First-principles data

Task: estimate the ωB97X-V result for the transition state of the gas-phase ligand exchange ReCl5 + BH3 → ReHCl4 + BH2Cl (triplet path, step 2 of 2).
Answer: Re-Cl distance (bond that the reaction breaks) 3.09 Å, Re-Cl Mayer bond order (bond that the reaction breaks) 0.21, B-H distance (bond that the reaction breaks) 2.09 Å, B-H Mayer bond order (bond that the reaction breaks) 0.06, Re-H distance (bond that the reaction forms) 1.65 Å and Re-H Mayer bond order (bond that the reaction forms) 0.87

Task: estimate the r2SCAN+rVV10 result for the reaction Si-H + NH3 → Si-NH2 + H2 of one molecule with one Si-H bond in silicon-rich hydrogenated amorphous silicon nitride (SiN:H) with 13% H (modelled as Si52N56H16) (at one 1.48 Å bond picked as typical, with the attacked Si bonded to H at 1.48, N at 1.75, N at 1.76 and Si at 2.25 Å, and the leaving H to 1 Si, in the product) (remark: the glass is a bond-switching model).
Answer: Bader charge of the attacked Si 2.29 e and Bader charge of the molecule's N -1.62 e

Q: What does HSE06 give for Au migration by the interstitial mechanism in BN in F-43m (path: the lowest for long-range travel, charge -1) (remark: not checked against measurements)?
A: The lowest principal value of the saddle's elastic dipole less the ground state's orientation average (positive if it expands the crystal) is -11.6 eV, the middle principal value of the saddle's elastic dipole less the ground state's orientation average (positive if it expands the crystal) is 2.5 eV and the highest principal value of the saddle's elastic dipole less the ground state's orientation average (positive if it expands the crystal) is 27.0 eV.

Task: estimate the r2SCAN result for an O atom (bonded to 4 In at 2.06 to 2.43 Å) in a-InGaO (In:Ga = 2:1) (no defects, quench #4) (remark: such values missed their lab check; a learned potential made the glass).
Answer: quadrupole coupling C_Q of ¹⁷O -4.26 MHz and field-gradient asymmetry η 0.23